First-principles data

| Crystal | System | Theory | Remark | Initial-state Zn 1s core-level shift (CLS) from the mean Zn binding energy in the defect-free film [eV] | Initial-state zinc 1s core-electron binding energy minus that of the same atom without the defect [eV] |
|---|---|---|---|---|---|
| a-InGaZnO4 | Zn atom (bonded to 4 O and 1 H; to 4 O without the defect; 2.02 Å from the defect) at interstitial H (charge -1; as H on metal; nearest metals In at 1.8 Å, Zn at 2.0 Å, In at 2.2 Å, In at 2.7 Å and Zn at 2.8 Å) | r2SCAN meta-GGA | not checked against measurements; a learned potential made the glass; usually not the lowest form at this charge; without the cell's charged background, about 0.2 eV higher per unit of positive charge; with the core hole its sign may differ | -0.17 | -0.13 |